Simulation summary

Task: estimate the sX-LDA result for Ir₃CoSb₄P₄ in P1, triclinic (remark: doubtful: it includes the strain energy of another functional's geometry).
Answer: energy of mixing ΔE_mix (reference states: IrSbP and CoSbP, both in space group P21/c) 15.62 meV/atom